Computed values

## non-crystalline In–Ga–Zn oxide with [In]:[Ga]:[Zn] = 3:1:1, In atom (bonded to 6 O; 2.72 Å from the defect) at interstitial H (charge +1; as a hydroxyl; nearest metals In at 2.5 Å, Ga at 2.6 Å, In at 2.7 Å, In at 2.7 Å and In at 2.7 Å)
LAK on r2SCAN geometries results
remark: such values missed their lab check, which had only other elements; a learned potential made the glass
¹¹⁵In NQCC (C_Q): 171 MHz

## non-crystalline In–Ga–Zn oxide with [In]:[Ga]:[Zn] = 3:2:1, In atom (bonded to 6 O at 2.11 to 2.45 Å), non-defective cell, melt-quench realization 7
HSE06 on r2SCAN geometries results
remark: such values missed their lab check, which had only other elements; a learned potential made the glass
¹¹⁵In NQCC (C_Q): 98 MHz